| Formula | Symmetry | lab value | Method | Remark | ΔE$_f$ [eV atom⁻¹] |
|---|---|---|---|---|---|
| strontium silver iridium germanide SrAgIrGe$_2$ | I$\bar{4}$m2 | - | r²SCAN-L | - | -0.37 |
| Sc$_4$Ga$_2$CN | P$\bar{3}$m1 | - | DFT (r2SCAN) | - | -1.02 |
| potassium sodium tin oxide K$_2$Na$_2$SnO$_4$ | C2/m | - | SevenNet-l3i5+D3(BJ) (machine-learned potential) | - | -1.58 |
| silver gold aluminum selenide AgAuAl$_2$Se$_4$ | I$\bar{4}$ | - | PET-OMAD-S (machine-learned potential) | - | -0.49 |
| Sr$_3$Bi$_2$Se$_4$Te$_2$ | R$\bar{3}$m | - | r²SCAN+D4 | doubtful: it includes the strain energy of another functional's geometry | -1.43 |
| Sr$_2$TeI$_2$ | R$\bar{3}$m | - | DFT (LDA) | - | -1.93 |
| Zr3S2Se2Te2 | P3m1 | - | vdW-DF3-opt1 | - | -1.33 |
| Ag2InF5 | Immm | - | DFT (r2SCAN) | - | -1.98 |
| KNaMg2Si4O10F2 | C2/m | - | DFT (r2SCAN) | - | -3.08 |
| potassium barium arsenide KBaAs | F$\bar{4}$3m | - | PET-OMat-S+D3(BJ) (machine-learned potential) | - | -0.76 |
| MgHfRuAu | F-43m | - | DFT-PBEsol | - | -0.40 |
| B2S3 | Cmc21 | B2S3 (amorphous): formation enthalpy = -58.4 kcal/mol (298.15 K, glass) | DFT (LDA) | doubtful: it includes the strain energy of another functional's geometry | -0.49 |